{"compound": "W₂MoSe₄Te₂", "space_group": "P3m1, trigonal", "system": "under biaxial strain of +1.5% in the (0001) plane, other dimensions fixed", "method": "r²SCAN+D3(BJ)", "computed electronic band gap [eV]": 0.75}
{"compound": "AuCu3", "space_group": "I4/mmm", "system": "+4.5% uniaxial strain along [001], other dimensions held", "experiment": "unstrained AuCu3 (Fm-3m): band gap 0 eV (a metal, no gap)", "method": "r²SCAN", "computed electronic band gap [eV]": 0.00}